crystal; space group; system; functional; result
CsGeSbBr6; P312; (11-20) surface plane, 10.8 Å film; MGGAC; calculated band gap 2.89 eV
Ta5Mo; P4/mmm; -; HISS; average DOS within approximately ±0.2 eV of the Fermi level 0.887 states/eV per atom